HSE06 at r2SCAN's lattice run on aluminum arsenide, (Be_{Al}–Si_{Al}) defect complex, charge 0, Cs symmetry, local vibrational mode: the 3rd highest of 3 (remark: may lie within the host's longitudinal optical band) finished: harmonic frequency calculated in the 64-atom host supercell with one k-point = 426 cm^-1
r2SCAN+rVV10 run on α-cristobalite SiO2(101) slab bearing 4.9 single silanols (≡Si-OH) per square nanometer of surface, band of the Si-O stretch of OH bonded to Si (mixed with the bend of OH bonded to Si; motion of the slab's own bonds; the higher in wavenumber of 2 such; one mode per cell) at the reacting site before the step O-H* + Ir(MeCp)(chd) → O-Ir(chd)* + MeCpH (chd = 1,3-cyclohexadiene), slab model with a cell area of 1.6 nm² (remark: such values missed their lab check in r2SCAN+rVV10) finished: harmonic frequency = 954 cm^-1
r2SCAN+rVV10 run on clean Ir(111), band of the Al-C stretch of CH3 bonded to Al (mixed with the rock of CH3 bonded to Al; one mode per cell) at the reacting site before the step Cl* + AlMe2* → AlMe2Cl (earlier: AlMe2Cl monomer dissociates at its bond to Cl), slab model with a cell area of 1.0 nm² (remark: such values missed their lab check in r2SCAN+rVV10) finished: harmonic frequency = 679 cm^-1, harmonic freq. (deuterated, H → D) = 630 cm^-1
HSE06 run on germanium, (C_{Ge}–Sb_{Ge}) defect complex, at the measured lattice, charge +1, C3v symmetry, local vibrational mode: the 2nd highest of 2 finished: harmonic frequency calculated in the 64-atom host supercell with one k-point = 493 cm^-1
PBEsol run on bare Mo(110), band of the antisymmetric Mo-C stretch of CH2 bonded to three Mo (one mode per cell) at the reacting site after the step Me* → CH2* + H* (earlier: Me is adsorbed alone), 1.1 nm² cell (remark: such values missed their lab check in r2SCAN+rVV10; the product may have lower forms) finished: harmonic frequency = 386 cm^-1
r2SCAN+rVV10 run on Si(100)-(2×1), with one H on each dimer atom, gain peak (mostly the symmetric C-H stretch of CH3 bonded to C) in the infrared difference spectrum (after less before, reacting groups only, field normal to the surface, 20 cm-1 line width) of the step Si-H* + Hf(NEt2)4 → Si-Hf(NEt2)3* + HNEt2, 1.2 nm² cell (remark: the product may have lower forms) finished: harmonic frequency = 3019 cm^-1
PBEsol run on amorphous Si3N4 at surface coverages of 4.3 nm⁻² for NH2 and 4.3 nm⁻² for NH, band of the symmetric N-H stretch of NH2 bonded to Si (2 modes per cell) at the reacting site before the step N-H* + SiMe3(NMe2) → N-SiMe3* + HNMe2, slab model with a cell area of 1.2 nm² (remark: such values missed their lab check in r2SCAN+rVV10; one small patch, and a learned potential made the glass) finished: ω_harm (intensity-weighted mean) = 3397 cm^-1
rev-vdW-DF2 run on hydroxylated α-Al2O3(0001) with a bridging OH density of 15.3 nm⁻², band of the O-H stretch of hydrogen-bonded OH bonded to two Al and Hf (2 modes per cell) at the reacting site before the step O-H* + O-Hf(OH)3* → (O)2Hf(OH)2* + H2O (earlier: HfCl4 binds at O-H and loses Cl as HCl, then H2O replaces the grafted group's Cl with OH, releasing HCl (three times)), slab model with a cell area of 1.4 nm² (remark: such values missed their lab check in r2SCAN+rVV10) finished: ω_harm (intensity-weighted mean) = 3274 cm^-1